Calculated properties

Within WC, manganese replacing chromium in Ta2CrFe3 (space group R-3m, rhombohedral) (1 in 4) is found to have an average DOS within approximately ±0.4 eV of the Fermi level of 1.258 states/eV per atom, a degree of spin polarisation around E_F of -10.36 %, a total spin moment m_s of the cell of 7.336 Bohr magnetons and a largest atomic spin magnetic moment of 0.790 Bohr magnetons.
Within r2SCAN meta-GGA, zinc replacing indium in In2AlTe4 (space group I-42m, tetragonal) (1 in 8) is found to have a substitution energy E_sub of -0.61 eV.
PdNi2AuIn6 (space group Pm, monoclinic) was studied in DFT-LDA, where its theoretical electronic band gap equals 0.00 eV.
CaY2O4 (space group Fd-3m, cubic) was studied in r2SCAN meta-GGA, where its volume equals 15.9 Å³ per atom.